At the harmonic transition-state theory on r2SCAN+rVV10//rev-vdW-DF2 level, CH<sub>2</sub>CF<sub>2</sub>* → CHCF<sub>2</sub>* + H* on Ir(111) (remark: the same calculation in rev-vdW-DF2 missed its lab check on barriers) shows a log10 of the forward rate constant in s⁻¹ (200 °C) of 11.1, a log10 of the forward rate constant in s⁻¹ (300 °C) of 11.4, a log10 of the forward rate constant in s⁻¹ (400 °C) of 11.6, a log10 of the backward rate constant in s⁻¹ (300 °C, per site at unit coverages) of 8.6 and a log10 of the reaction probability per collision from the gas (300 °C) of 0.0.

According to harmonic transition-state theory on RPBE//rev-vdW-DF2, CH<sub>3</sub>C(CH)(O)C(CH)CH<sub>2</sub>* → CH<sub>3</sub>C(O)C(CH)CH<sub>2</sub>* + CH* on Ru(10-11) has a log10 of the forward rate constant in s⁻¹ (200 °C) of 7.9, a log10 of the forward rate constant in s⁻¹ (300 °C) of 8.9, a log10 of the forward rate constant in s⁻¹ (400 °C) of 9.6 and a log10 of the backward rate constant in s⁻¹ (300 °C, per site at unit coverages) of -4.6.

According to harmonic transition-state theory on rev-vdW-DF2, CC(O)CHCO* → CHC(C)O* + CO* on Mo(111) (remark: this method missed its lab check on barriers) has a log10 of the forward rate constant in s⁻¹ (200 °C) of 5.5, a log10 of the forward rate constant in s⁻¹ (300 °C) of 6.8, a log10 of the forward rate constant in s⁻¹ (400 °C) of 7.8 and a log10 of the backward rate constant in s⁻¹ (300 °C, per site at unit coverages) of 4.6.

At the harmonic transition-state theory on r2SCAN+rVV10//rev-vdW-DF2 level, CH<sub>3</sub>CH<sub>2</sub>CH<sub>2</sub>C* → CH<sub>3</sub>CH<sub>2</sub>CHC* + H* on Rh(211) (remark: the same calculation in rev-vdW-DF2 missed its lab check on barriers; the slab's lower magnetic state isn't used) shows a log10 of the forward rate constant in s⁻¹ (200 °C) of 7.5, a log10 of the forward rate constant in s⁻¹ (300 °C) of 8.4, a log10 of the forward rate constant in s⁻¹ (400 °C) of 9.1 and a log10 of the backward rate constant in s⁻¹ (300 °C, per site at unit coverages) of 5.8.